Simulation summary

At the HSE03 level, a sheet of Hf4ZrSe8Te2 [Cm] (1 layer) (remark: doubtful: this k-mesh is coarse for a metal) shows an EA of 4.91 eV. According to TM, the (010) surface of LaAlO3 [C2/c] (9.8 Å film) has an EA of 2.46 eV. At the rVV10 level, a two-dimensional structure of gallium telluride [R-3m, no. 166] (3L) shows an EA of 4.49 eV. According to r2SCAN, a (11-20)-oriented surface of CsLaTe2 (cesium lanthanum telluride) [R3m, no. 160] (11.7 Å thick) has an EA of 2.42 eV. According to GAM, a two-dimensional structure of InSbSe [Pm, no. 6] (2L) (remark: doubtful) has an EA of 3.63 eV. At the N12-SX level, a (001)-oriented surface of BiGaO3 (bismuth gallium oxide) [Pnma, no. 62] (10.8 Å thick) (remark: doubtful: the cells may differ in a second way, such as a distortion that only some of them made, so their differences needn't come from the stated change) shows an EA of 1.62 eV. At the r2SCAN level, a two-dimensional structure of AsSe2 shows an EA of 4.09 eV. At the rVV10 level, a sheet of SrPb2O2Cl2 [C2/m] (3 layers) shows an EA of 3.66 eV.